Calculated properties

Task: estimate the HSE06 result for N on Si's site with added H near the interface of pseudomorphic Si0.75Ge0.25 on Si(001) (0.3 Å from interface 1 on the Si0.75Ge0.25 side) (remark: one site in one model; shallow levels aren't counted; the passivant doesn't stay bonded at the defect).
Answer: stable charge across the gap of Si0.75Ge0.25 0.00 e

Task: estimate the r2SCAN+rVV10 result for the band of the N-H stretch of hydrogen-bonded NH bonded to two Si (2 modes per cell) on amorphous Si3N4 with 4.3 F and 4.3 NH per nm² (cell area 1.2 nm²) (remark: one small patch, and a learned potential made the glass).
Answer: mean length of the stretching bonds 1.014 Å, Cartesian force constant between the bond's two atoms (along the bond) 41.3 eV/Å² and hydrogen-bond length from H to F 2.19 Å

Task: estimate the HSE06 result for silicon replacing hafnium adjacent to the hydrogen interstitial (Si_Hf–H_i) in ferroelectric orthorhombic HfO2 (charge 0, spin 1/2, about C1 symmetry, nucleus: O with 1 H at 1.00 Å and 3 Hf at 2.16 to 2.26 Å, 2.8 Å from the atom with the most spin) (remark: this charge is never the stable one; the electron may be partly the host's own).
Answer: net p spin on the atom (in its PAW sphere) 0.074 electrons

Q: What does ωB97M-V/C-PCM//B3LYP-D4 give for the aqueous oxidation of the Si-H bond of Si(SiH3)3-H (a cluster model of silicon) by H2O2 with HF (3 further explicit waters, etchant at 1 mol/L, its parts already together, one-step oxidation) (remark: this method missed its lab check)?
A: The Gibbs energy barrier at 25 °C (largest rise from the reactants or any minimum reached first) is 152.8 kJ/mol and the log10 of the Eyring rate per bond in s⁻¹ (25 °C, 1 mol/L of preassociated etchant) is -14.0.